the transition state for diffusion of O into the Si-terminated NbSi2(10-12) surface, the most weakly bound atom of an adsorbed layer of 4.9 O atoms/nm² (5 per cell), with the others left on the surface, between its most stable site on the surface and that up to 2.15 Å deep; rev-vdW-DF2 (remark: the saddle leads to a state with another adatom moved); shortest O–Nb distance 2.28 angstrom